Calculated properties

According to r2SCAN+rVV10, ZrB2(11-20)/YAlO3(001) has a shortest interatomic distance across the interface of 1.52 Å and an interfacial dipole energy of 0.822 eV.

According to r2SCAN+rVV10, RuB2(110)/InN(11-20) has a shortest interatomic distance across the interface of 1.49 Å and an interfacial dipole energy of 0.663 eV.

At the r2SCAN+rVV10 level, Pd(111)/LuVO4(100), coincidence cell 2 shows a shortest interatomic distance across the interface of 2.08 Å and an interfacial dipole energy of 0.271 eV.

At the r2SCAN+rVV10 level, Ti5Si3(10-10)/MgNb2O6(110) shows a shortest interatomic distance across the interface of 1.92 Å and an interfacial dipole energy of -0.0608 eV.

According to r2SCAN+rVV10, AuZn(110)/MgSe2(100) has a shortest interatomic distance across the interface of 2.45 Å and an interfacial dipole energy of 0.178 eV.

At the r2SCAN+rVV10 level, TiSi(001)/Bi2O3(11-1) shows a shortest interatomic distance across the interface of 1.74 Å and an interfacial dipole energy of 0.303 eV.

According to r2SCAN+rVV10, V3B4(112)/RbYS2(0001) has a shortest interatomic distance across the interface of 3.37 Å and an interfacial dipole energy of 2.87 eV.

At the r2SCAN+rVV10 level, TmIn3(100)/CaO(100) shows a shortest interatomic distance across the interface of 2.16 Å and an interfacial dipole energy of 2.48 eV.

At the r2SCAN+rVV10 level, F-43m CdTe(111)A on P3121 GaPO4(0001), fit 2 shows a shortest interatomic distance across the interface of 2.16 Å.

According to r2SCAN+rVV10, Ni3P(110)/Ag2BaS2(10-11), coincidence cell 2 has a shortest interatomic distance across the interface of 2.30 Å and an interfacial dipole energy of 1.53 eV.

At the r2SCAN+rVV10 level, YGa2(10-11)/MgCN2(01-12) shows a shortest interatomic distance across the interface of 2.36 Å and an interfacial dipole energy of 1.12 eV.

At the r2SCAN+rVV10 level, V2B3(010)/FeAs2(101) shows a shortest interatomic distance across the interface of 2.29 Å and an interfacial dipole energy of -0.450 eV.